PET-OMAD-S (machine-learned potential) run on HfZr2TiN2 (Amm2), (010) surface, 15.4 Å film finished: specific surface energy = 2.10 J/m²
PET-OMat-S (machine-learned potential) run on CoNiAs2 (Pmma) finished: average volume per atom = 14.1 A^3/atom
DFT (LDA) run on (010) orthorhombic FeB4 surface (Pnnm), d_slab = 7.9 Å finished: workfunction = 6.01 eV
MACE-MPA-0 (machine-learned potential) run on (11-20) trigonal In2AlSb3 surface (P3m1), d_slab = 9.1 Å finished: specific surface energy = 0.41 J/m²
DFT-r2SCAN run on GaAl2As2P (P3m1), (11-20) surface, 4.0 Å film finished: ionisation energy = 5.89 eV
rev-vdW-DF2 run on monoclinic MnFeP2S6 (C2), freestanding sheet, 2 monolayers finished: average nearest-neighbour interatomic distance = 2.141 angstrom, height difference Δz between the highest and lowest atoms = 9.470 angstrom, average interlayer spacing = 6.317 angstrom
rev-vdW-DF2 run on hexagonal TaWTe4 (P-6m2), Br atom occupying a Te lattice site (next to 3 W), 6.25% Br-doped, under -3% (0001) epitaxial strain (remark: doubtful: the cells may differ in a second way, such as a distortion that only some of them made, so their differences needn't come from the stated change) finished: lattice constant c = 14.07 angstrom, volumetric strain based on volume per atom = -1.018 %
DFT-PBE run on rhombohedral ScGaO3 (R-3), Sn atom occupying a Sc lattice site, 1-in-8 replacement (remark: doubtful) finished: substitution energy = 6.43 eV
PET-OMat-S (machine-learned potential) run on orthorhombic Ti3CN2 (Immm) finished: bulk elastic modulus = 255 GPa
r2SCAN+rVV10 run on rhombohedral TaSTe (R3m), freestanding sheet, 1L finished: average DOS within approximately ±0.2 eV of the Fermi level = 0.948 states/eV per atom
DFT-PBEsol run on (111) K2PtCl6-type Rb2TiCl6 surface, d_slab = 22.8 Å finished: ionisation energy = 6.62 eV
HSE06@PBE run on (010) orthorhombic Al2GaP2As surface (Imm2), d_slab = 11.7 Å finished: theoretical band-gap energy = 1.69 eV
HSE06@PBE run on (001) orthorhombic Al2SiO5 surface (Cmcm), d_slab = 4.5 Å finished: ionisation energy = 6.59 eV
PBE+SOC run on NbSiAs (P4/nmm), (100) surface, 5.3 Å film finished: workfunction = 4.51 eV
PBE+D3(BJ) run on (11-20) rhombohedral Bi surface, d_slab = 9.0 Å finished: workfunction = 4.06 eV; vs experiment: Bi (R-3m): work function 4.22 eV (photoelectric)
DFT (LDA) run on tetragonal ordered In0.25Ga0.25Al0.5N (P-42m), neutral Ga on the In site, supercell size: 32 atoms finished: mean outward NN displacement Δr around the defect = -0.142 angstrom, largest host-atom relaxation distance = 0.142 angstrom